DFT results

- GeO3Zn2 (C2, monoclinic): GGA-PBE harmonic mean of the directional hole effective masses 1.814 m0